DFT results

| Formula | Method | Remark | ΔE_diss(0 K) [eV] |
|---|---|---|---|
| the gas-phase dissociation SnPhCl3 → SnPhCl2 + Cl | r2SCAN-D4//ωB97X-D3(BJ) | not checked against measurements | 3.66 |
| SnH₃(SH) → SnH₃ + SH (gas phase) | r2SCAN-D4//ωB97X-D3(BJ) | not checked against measurements | 3.00 |
| removal of one oxygen atom from an isolated SbOBr₂ molecule to leave SbBr₂ | ωB97M-V//ωB97X-D3(BJ) | not checked against measurements | 2.89 |
| gas-phase dissociation Mg(NH2)(OiPr) → Mg(NH2) + OiPr | ωB97M-V//ωB97X-D3(BJ) | not checked against measurements | 4.20 |